hexagonal GeMn3 (#194), -2.25% uniaxial deformation along [0001], cell otherwise fixed; hybrid DFT (HSE06) (remark: without LO-TO splitting); ω_max(Γ): 252 1/cm
ordered Ga0.25Al0.75P0.75Sb0.25 (#8), under an applied pressure of 2 GPa; DFT (PBEsol) (remark: without LO-TO splitting); ω_max(Γ): 435 1/cm